First-principles data

Formula  Symmetry  System  Theory  Energy relative to the unstrained cell [meV/atom]  Uniaxial stress, positive in tension [GPa]
HfZrCN  Cm  under uniaxial strain of -0.8% in the [100] direction  PET-OMAD-S (machine-learned potential)  0.807  -2.690